Simulation summary

[LDA] Co3 Ni1 (P-6m2, No. 187), +1% biaxial strain in the (0001) plane: mean density of states in a window of roughly ±0.2 eV centred on E_F = 0.998 states/eV per atom, mean carrier speed at the Fermi energy = 2.937 10⁵ m/s, spin polarisation near the Fermi level = -61.45 %, maximum site-projected spin moment = 1.535 μB, energy difference ΔE with respect to the unstrained lattice = 3.049 meV atom⁻¹, mean in-plane stress (negative in compression) = 4.750 GPa
[vdW-DF2] Co2 Fe1 Mn1 Ni1 (Fmm2, No. 42), +1.2% biaxial strain in the (001) plane: mean density of states in a window of roughly ±0.2 eV centred on E_F = 1.534 states/eV per atom, spin polarisation near the Fermi level = -19.40 %, maximum site-projected spin moment = 2.078 μB
[PBEsol] SrVB4 (P6/mmm), on the lattice of SrTiB4: mean density of states in a window of roughly ±0.2 eV centred on E_F = 0.408 states/eV per atom
[r2SCAN+SOC] Hf8 Si1 (I4/mmm, No. 139): mean density of states in a window of roughly ±0.2 eV centred on E_F = 0.897 states/eV per atom
[r2SCAN] Co2AgCu2In (P-6m2): mean density of states in a window of roughly ±0.2 eV centred on E_F = 1.102 states/eV per atom, spin polarisation near the Fermi level = -65.71 %, maximum site-projected spin moment = 1.801 μB
[LDA] Pb2MnReO6 (Fm-3m) (remark: doubtful): mean density of states in a window of roughly ±0.2 eV centred on E_F = 0.425 states/eV per atom, spin polarisation near the Fermi level = -6.01 %, maximum site-projected spin moment = 3.044 μB
[PBEsol] Ru7Cu (Fm-3m): mean density of states in a window of roughly ±0.2 eV centred on E_F = 1.276 states/eV per atom
[r2SCAN] Dy1 Li2 Pb1 (Fm-3m, No. 225), on the lattice of DyPd2Pb: mean density of states in a window of roughly ±0.2 eV centred on E_F = 1.877 states/eV per atom, mean carrier speed at the Fermi energy = 0.699 10⁵ m/s, spin polarisation near the Fermi level = -84.47 %, maximum site-projected spin moment = 4.362 μB